Q: What does r2SCAN+rVV10 give for an unsupported (100) nanosheet comprising 6 cationic layers of orthorhombic Pca21-ZrO₂ (polar direction c, surface excess of 1 O per 26 Å² on each side, as peroxo species) (remark: not checked against measurements)?
A: The energy of the crystal that it was cut from relative to the bulk monoclinic (P21/c) phase is 34.8 meV per cation.

Task: estimate the HSE06 on r2SCAN+rVV10 geometries result for a free-standing (101) film of 7 cation layers cut from polar orthorhombic (Pca21) HfO2 (polar axis c, bare) (remark: not checked against measurements).
Answer: energy of the crystal that it was cut from relative to the bulk monoclinic (P21/c) phase 72.4 meV per cation

Task: estimate the PBEsol on r2SCAN+rVV10 geometries result for a free-standing (001) film of 2 cation layers cut from polar orthorhombic (Pca21) Hf0.5Zr0.5O2 (polar axis c, Hf and Zr in alternate planes, with 2 H2O taken up on each face per 26 Å² cell) (remark: not checked against measurements).
Answer: energy of the crystal that it was cut from relative to the bulk monoclinic (P21/c) phase 55.8 meV per cation